Crystal, Case, Theory, Remark, Result
O dangling bond (backed by two Hf) with F in place of the O near the interface of amorphous HfO2 on monolayer MoS2, "in the amorphous HfO2, 1.2 Å away from interface 2", HISS, one site in one model; not checked against measurements, passivation reaction energy (negative if exothermic) exchanging atoms with F2 molecules and O2 molecules (Fermi level at mid-gap of monolayer MoS2) -2.90 eV
F on an O dangling-bond site (one Al backbond) near the interface of a-Al2O3 on a WSe2 monolayer, "in the amorphous Al2O3, 1.0 Å away from interface 2", HISS, one site in one model; a nearby site is lower; a lower state of another sort isn't counted; includes a wider rearrangement of the stack; the defect moves or rebonds away from this site; not checked against measurements, passivation reaction energy (negative if exothermic) exchanging atoms with F2 molecules and O2 molecules (Fermi level at mid-gap of monolayer WSe2) -2.76 eV
F on an O dangling-bond site (one Si backbond) near the interface of a-SiO2 on a MoS2 monolayer, "in the amorphous SiO2, 3.4 Å away from interface 2", r²SCAN+rVV10, one site in one model; not checked against measurements, passivation reaction energy (negative if exothermic) exchanging atoms with F2 molecules and O2 molecules (Fermi level at mid-gap of monolayer MoS2) -3.54 eV
O dangling bond (backed by two Hf) with F in place of the O near the interface of amorphous HfO2 on monolayer WS2, "in the amorphous HfO2, 1.5 Å away from interface 2", HISS, one site in one model; not checked against measurements, passivation reaction energy (negative if exothermic) exchanging atoms with F2 molecules and O2 molecules (Fermi level at mid-gap of monolayer WS2) -2.59 eV